Calculated properties

Crystal & System & Method & Remark & ⁷⁵As isotropic hyperfine coupling constant a$_{iso}$ [MHz] & ⁷⁵As dipolar hyperfine coupling A$_{dip}$ (A∥ = A$_{iso}$ + 2A_dip) [MHz] \\
\hline
GaAs & Pt$_\text{i}$ center, charge +1, spin 1/2, about C1 symmetry, nucleus: As with 4 Ga at 2.46 to 2.54 Å and 1 Pt at 2.62 Å, 4.28 Å from the atom with the most spin & PBEsol on HSE06 geometries & the isotropic part lacks core polarization; in a test radical the isotropic part was over 25% off the all-electron value & -0.11 & 16.3 \\